formula, symmetry, case, method, result
Y3SeS2, P-3m1, "La(Y) defect (next to 6 S), 1 out of 12", r²SCAN+SOC, DOS near E_F (about ±0.4 eV) 0.476 states/eV per atom
La3Ag4Sn2Ge2, C2/m, "(110) surface, 6.5 Å film", HSEsol, DOS near E_F (about ±0.2 eV) 0.578 states/eV per atom
Ni12Pt2MoCr, Cmmm, -, SevenNet-l3i5 (machine-learned potential), enthalpy of formation -0.1 eV atom⁻¹
Co2TiSe3, P2_1/m, -, r²SCAN+rVV10, enthalpy of formation -0.7 eV atom⁻¹